{"compound": "Co3Ni3Cu10", "space_group": "Cmmm", "method": "PET-OMat-S (machine-learned potential)", "shear modulus (Hill average) [GPa]": 57.82, "Young's modulus (Hill average) [GPa]": 154.8, "highest zone-centre vibration of the computed cell [cm⁻¹]": 267.8, "energy of mixing from Ni3Cu5 and Co3Cu5 in the Fmmm structure [meV/atom]": 28.81, "Poisson's ratio (Hill average)": 0.338, "longitudinal speed of sound in a polycrystal [km/s]": 5.137}
{"compound": "HfMoZr₄N₆", "space_group": "Pm", "method": "PBEsol", "shear modulus (Hill average) [GPa]": 155.0, "Young's modulus (Hill average) [GPa]": 392.6, "highest zone-centre vibration of the computed cell [cm⁻¹]": 558.8, "Poisson's ratio (Hill average)": 0.267, "longitudinal speed of sound in a polycrystal [km/s]": 7.444, "transverse speed of sound in a polycrystal [km/s]": 4.199}
{"compound": "ZrMn₆AlSn₅", "space_group": "P6̄m2", "method": "PET-OMat-S (machine-learned potential)", "shear modulus (Hill average) [GPa]": 69.78, "Young's modulus (Hill average) [GPa]": 166.5, "elastic constant C11 [GPa]": 192.4, "elastic constant C12 [GPa]": 45.89, "elastic constant C13 [GPa]": 29.37, "elastic constant C33 [GPa]": 219.4}
{"compound": "CoNi2InSb", "space_group": "P-6m2", "method": "SevenNet-0 (machine-learned potential)", "shear modulus (Hill average) [GPa]": 29.33, "Young's modulus (Hill average) [GPa]": 82.12, "elastic constant C11 [GPa]": 176.0, "elastic constant C12 [GPa]": 136.9, "elastic constant C13 [GPa]": 88.12, "elastic constant C33 [GPa]": 256.4}